compound & symmetry & system & method & remark & result \\
\hline
TiTaGe & P31m & Nb substituting for Ti, 1 in 9 & HSE & - & substitution energy E$_{sub}$ 0.85 eV \\
Rh$_{7}$W & #225 & - & r2SCAN+rVV10 & - & N(E) within ~0.4 eV of E$_{F}$ 1.024 states/eV per atom \\
In2STe2 & Cm & neutral In vacancy, 35-atom cell, from the pure elements & PET-OMat-S (machine-learned potential) & doubtful: the cell, or its vacuum, may be too small for this result & formation energy 2.54 eV \\
CoSI & #12 & ultrathin sheet, 1 layer & HSE & - & computed bandgap 1.54 eV \\